amorphous SiO2 on an amorphous InGaZnO4 substrate, In atom (bonded to 4 O at 2.00 to 2.12 Å; 1.9 Å into the amorphous InGaZnO4 from the interface) in a stack / HSE (remark: one small model of the interface) / ground-state IAO charge of In: 1.25 e